Computed values

Q: What does r2SCAN give for a-Sn-Zn-O (Sn:Zn = 1:1) containing an H_i defect (charge -1, with H bonded to Zn at 1.60 Å, Zn at 2.00 Å, and 2.42 Å from the nearest O) (remark: a learned potential made the glass; this method's wavenumbers just missed their lab check)?
A: The highest harmonic wavenumber of H is 1652 cm-1 and the Bader charge of H is -0.43 e.

Task: estimate the r2SCAN result for an H-occupied O vacancy in amorphous In-W oxide with In:W = 5:1 (charge +1, with H bonded to In at 1.79 Å, and 2.49 Å from the nearest O) (remark: a learned potential made the glass; this method's wavenumbers just missed their lab check).
Answer: highest harmonic wavenumber of H 1557 cm-1 and Bader charge of H -0.43 e

Q: What does r2SCAN give for substitutional hydrogen on an oxygen site, H_O, in amorphous indium hafnium zinc oxide (In:Hf:Zn = 3:1:2) (charge -1, with H bonded to In at 1.91 Å, In at 2.17 Å, Hf at 2.32 Å, and 2.66 Å from the nearest O) (remark: a learned potential made the glass; this method's wavenumbers just missed their lab check)?
A: The highest harmonic wavenumber of H is 1229 cm-1 and the Bader charge of H is -0.53 e.

Q: What does r2SCAN give for an O vacancy holding one H in amorphous In-Ge oxide (In:Ge = 5:1) (charge +1, with H bonded to In at 1.90 Å, In at 2.20 Å, and 2.60 Å from the nearest O) (remark: a learned potential made the glass; this method's wavenumbers just missed their lab check)?
A: The highest harmonic wavenumber of H is 1273 cm-1 and the Bader charge of H is -0.48 e.